Calculated properties

According to r²SCAN ΔSCF, an O atom (neighbours Zn at 1.97 Å (which has 3 O), Zn at 2.11 Å (3 O), In at 2.15 Å (5 O), In at 2.16 Å (5 O); 2.72 Å from the defect) at an O vacancy holding one H (charge +1; as H on metal; the missing O was bonded to 1 In and 3 Zn; nearest metals Zn at 1.9 Å, In at 1.9 Å, Zn at 2.0 Å, Zn at 3.1 Å and Zn at 3.2 Å) in amorphous InGaZnO4 with a low mass density of 4.75 g cm⁻³ (remark: not checked against measurements; a learned potential made the glass; without the cell's charged background, about 0.2 eV higher per unit of positive charge) has a core-level O 1s binding-energy shift (relative to its element's mean in the defect-free film) of 0.04 eV.

According to PBEsol ΔSCF on r²SCAN+rVV10 geometries, an O atom (bonded to O, and to Ru of the surface) of intact adsorbed O2 on Ru(0001) with one fcc-bound H atom per top-layer Ru atom (coverage 0.99 per nm²) (remark: not checked against measurements; at best metastable, as a reacted form is lower; a bond of the surface opens) has a core-level O 1s binding-energy shift (relative to O bonded to 2 H in gaseous H2O, after adding the adsorbate-free surface's work function) of -4.21 eV.

According to PBEsol ΔSCF on HSE06 geometries, an O atom (bonded to 1 Al at 1.74 Å and 2 In at 2.00 to 2.14 Å; 2.2 Å into the amorphous In3GaZn2O8 from the interface) in a stack of amorphous In3GaZn2O8 capped with amorphous Al2O3 (remark: atoms' shifts narrowly missed their lab check; one small model of the interface) has a core-level O 1s binding-energy shift (relative to the mean line inside the amorphous In3GaZn2O8) of -0.30 eV, an initial-state part of the O 1s shift (relative to the mean line inside the amorphous In3GaZn2O8) of -0.88 eV and a final-state (screening) part of the O 1s shift (relative to the mean line inside the amorphous In3GaZn2O8) of 0.58 eV.

According to PBEsol ΔSCF on HSE06 geometries, an O atom (bonded to 2 Si at 1.61 to 1.62 Å with an angle of 125°; 1.3 Å into the amorphous SiO2 from the interface) in a stack of amorphous SiO2 capped with amorphous Al2O3 (remark: atoms' shifts narrowly missed their lab check; one small model of the interface; includes this model's interface dipole) has a core-level O 1s binding-energy shift (relative to the mean line inside the amorphous Al2O3) of 0.58 eV, an initial-state part of the O 1s shift (relative to the mean line inside the amorphous Al2O3) of 0.12 eV and a final-state (screening) part of the O 1s shift (relative to the mean line inside the amorphous Al2O3) of 0.46 eV.

At the RPBE ΔSCF on r²SCAN+rVV10 geometries level, an O atom (in C5CrO5; bonded to C, and to Si of the surface) of reacted Cr(CO)6 (split into C5CrO5 (on Ni and Si) and CO (on Ni)) on clean NiSi(010) (Pnma setting, b the shortest axis) (coverage 0.89 per nm²) (remark: not checked against measurements; the thin slab distorts; the surface is metastable, as it has a lower form; other products may be lower) shows a core-level O 1s binding-energy shift (relative to O bonded to C in gaseous Cr(CO)6, after adding the adsorbate-free surface's work function) of -1.99 eV.

According to r²SCAN ΔSCF, an O atom (neighbours Zn at 1.87 Å (which has 4 O), Zn at 1.91 Å (4 O), In at 2.03 Å (5 O); 3.4 Å from the defect) at an O vacancy holding one H (charge -1; as H on metal; the missing O was bonded to 2 In and 2 Zn; nearest metals Zn at 2.0 Å, In at 2.1 Å, In at 2.3 Å, Zn at 2.4 Å and Ga at 2.7 Å) in amorphous oxide with a metal composition of In:Ga:Zn = 2:1:2 (remark: not checked against measurements; a learned potential made the glass; it may ionize in a larger cell; metals trap two of the electrons, and in HSE06 such forms are almost never as stable as charge +1; without the cell's charged background, about 0.2 eV higher per unit of positive charge) has a core-level O 1s binding-energy shift (relative to its element's mean in the defect-free film) of -0.60 eV.

At the HSE06 ΔSCF on r²SCAN geometries level, an O atom (neighbours In at 2.10 Å (which has 5 O), In at 2.12 Å (6 O), In at 2.26 Å (6 O), In at 2.28 Å (5 O); 3.62 Å from the defect) at interstitial H (charge -1; as H on metal; nearest metals Zn at 1.7 Å, In at 2.1 Å, Ga at 2.2 Å, In at 3.2 Å and In at 3.7 Å) in amorphous oxide with a metal composition of In:Ga:Zn = 4:1:1 (remark: not checked against measurements; a learned potential made the glass; usually not the lowest form at this charge; includes a lasting rearrangement of the glass; without the cell's charged background, about 0.2 eV higher per unit of positive charge) shows a core-level O 1s binding-energy shift (relative to its element's mean in the defect-free film) of 0.07 eV.

At the PBEsol ΔSCF on r²SCAN geometries level, N on O's site in monoclinic HfO2 (space group P21/c) (charge -1, on the O site with 4 Hf at 2.14 to 2.25 Å, atom: O with 3 Hf at 2.02 to 2.15 Å and 1 N at 2.57 Å, 2.6 Å from the defect) (remark: such values missed their lab check) shows a core-level O 1s binding-energy shift (relative to the same site in the perfect crystal) of -0.36 eV and a core-level O 1s binding-energy shift (relative to the mean over O's sites in the perfect crystal) of -0.60 eV.

At the HSE06 ΔSCF on r²SCAN geometries level, an O atom (of a hydroxyl; neighbours Ga at 1.93 Å (which has 4 O), Zn at 2.01 Å (5 O), In at 2.30 Å (6 O); H at 0.974 Å; 0.97 Å from the defect) at interstitial H (charge -1; as a hydroxyl; nearest metals Ga at 2.3 Å, Zn at 2.5 Å, In at 2.7 Å, In at 2.8 Å and Zn at 2.8 Å) in amorphous In-Ga-Zn oxide (In:Ga:Zn = 2:1:1) (remark: a learned potential made the glass; it may ionize in a larger cell; metals trap two of the electrons, and in HSE06 such forms are almost never as stable as charge +1; includes a lasting rearrangement of the glass; without the cell's charged background, about 0.2 eV higher per unit of positive charge) shows a core-level O 1s binding-energy shift (relative to its element's mean in the defect-free film) of 2.29 eV.

According to r²SCAN ΔSCF on HSE06 geometries, an O atom (bonded to 3 Hf at 1.96 to 2.19 Å; 2.2 Å into the amorphous HfO2 from the interface) in a stack of HfO2/Si(001) (remark: atoms' shifts narrowly missed their lab check; one small model of the interface) has a core-level O 1s binding-energy shift (relative to the mean line inside the amorphous HfO2) of -0.26 eV.

According to LAK ΔSCF on r²SCAN geometries, an O atom (neighbours Ga at 1.82 Å (which has 4 O), Ga at 1.89 Å (4 O), Zn at 2.01 Å (5 O); 3.13 Å from the defect) at an O vacancy holding one H (charge +1; as H on metal; the missing O was bonded to 3 Ga; nearest metals Ga at 1.8 Å, Ga at 2.3 Å, Ga at 2.8 Å, Ga at 3.0 Å and Ga at 3.1 Å) in amorphous oxide with a metal composition of In:Ga:Zn = 1:4:1 (remark: not checked against measurements; a learned potential made the glass; without the cell's charged background, about 0.2 eV higher per unit of positive charge) has a core-level O 1s binding-energy shift (relative to its element's mean in the defect-free film) of -0.28 eV.

According to PBEsol ΔSCF on r²SCAN+rVV10 geometries, an O atom (in C8H11O2Si; bonded to C and Si; accepting an H bond from O; one of 2 alike) of the adsorbed product of the step O-H* + SiPh(OMe)3 → O-SiPh(OMe)2* + MeOH on hydroxylated α-Al2O3(0001) termination with 15.3 μ-OH/nm² (coverage 0.73 per nm²) (remark: not checked against measurements; the product may have lower forms) has a core-level O 1s binding-energy shift (relative to O bonded to C and Si in gaseous SiPh(OMe)3) of -0.92 eV.